Computed values

Crystal	System	Theory	Density of states within about 0.4 eV of the Fermi level [states/eV per atom]
Cu3Au-type VIr3	Ti_V, site fraction 1/8	DFT (LDA)	0.628